Simulation summary

Calculations on a surface Si atom (bonded to 5 Si; 1.1 Å below the adsorbate-free surface's top heavy atom) beside reacted AlMe3 (split into C2H6Al (on Si) and CH3 (on Si)) on clean Si(111)-(2×2) adatom–rest-atom surface (surface coverage 0.65 nm⁻²) with HSE06 ΔSCF on r²SCAN+rVV10 geometries (remark: its lab check passed, but had no case like this; the real surface's full reconstruction is left out; other products may be lower) yield a Si 2p3/2 core ionization energy (relative to the vacuum level of the surface with no adsorbate, calibrated using one experimental peak) of 104.71 eV and a silicon 2p3/2 core-electron binding energy shift (ΔCEBE) from the same level in the substrate of 0.61 eV.